Computed values

According to r2SCAN + spin-orbit coupling, orthorhombic RbCuMgS₂ in Cmme has a spin-splitting energy ΔE (VB) of 0.00 meV, a spin-splitting parameter α of the valence band of 0.00 eV Å, a conduction-electron spin splitting of 0.00 meV and a conduction-band spin-splitting constant α of 0.00 eV Å.

At the DFT (r2SCAN) level, rhombohedral Y₂NiAl₆Si₄ in R3̄m shows a mean Bader charge on yttrium atoms of 1.66 e, a mean Bader charge on nickel atoms of -3.71 e, a mean Bader charge on aluminum atoms of 1.77 e and a mean Bader charge on silicon atoms of -2.56 e.